Simulation summary

With r2SCAN+U, we obtain for MgNi2O4 (Cm, monoclinic) a mean Bader charge (Mg) of 1.75 e, a mean Bader charge (Ni) of 1.46 e and a mean Bader charge (O) of -1.17 e.

With DFT-r2SCAN, we obtain for Ca3YGa4 (P4/mmm, tetragonal) a mean Bader charge (Ca) of 1.30 e, a mean Bader charge (Y) of 1.46 e and a mean Bader charge (Ga) of -1.34 e.